Simulation summary

Calculations on an O atom (bonded to 2 Ga and 2 Zn; 3.86 Å from the defect) at interstitial H (charge -1; as H on metal; nearest metals Zn at 1.6 Å, Zn at 1.8 Å, In at 2.7 Å, Zn at 3.2 Å and Zn at 3.6 Å) in amorphous InGaZnO4 (cooled at 270 K/ps) with LAK on r²SCAN geometries (remark: such values missed their lab check; a learned potential made the glass; the structure isn't a minimum in HSE06; usually not the lowest form at this charge) yield a ¹⁷O C_Q of -2.71 MHz.